Computed values

## AlGeS (R-3m), calculated at 600 K
r²SCAN+rVV10 results
phonon thermal conductivity along the a axis: 15 W/m-K
b-direction phonon thermal conductivity k_ph: 15 W/m-K
lattice thermal conductivity along the c axis: 1.6 W/m-K